Simulation summary

HgCdS₂ (P3m1), As incorporated on the S sublattice (As_S) (next to 1 Cd and 3 Hg), 1 in 18 by DFT (PBEsol) (remark: doubtful) -> net spin moment of the cell 0.500 μB, largest spin moment on one atom 0.078 μB
Nb₂CS₂, two-dimensional crystal by DFT-LDA -> work function 5.8 eV
SnC (P63mc), neutral Sn vacancy (site 1 of 2), 32-atom cell, C-rich by PET-OMat-S (machine-learned potential) -> formation energy 7.4 eV
CuMgO₂(001) slab (I4₁/amd), 4.5 Å film by PW91 -> work function 4.7 eV
Zr₃GeO₈ (I-42m), neutral Zr vacancy (V_Zr) (8-fold site), 24-atom cell by DFT (PBE) (remark: doubtful) -> theoretical widest gap near the Fermi level 3.842 eV
HfSn2SSe5 (Cm), sheet, 2 layers by DFT-LDA -> electron affinity 5.8 eV
GaSe, two-dimensional crystal by HSE06@PBE -> theoretical widest gap near the Fermi level 2.583 eV, theoretical gap between filled and empty levels 2.583 eV
TaW2 (Fmmm), (001) surface, 13.5 Å film by DFT (PBEsol) -> surface energy 3.5 J/m2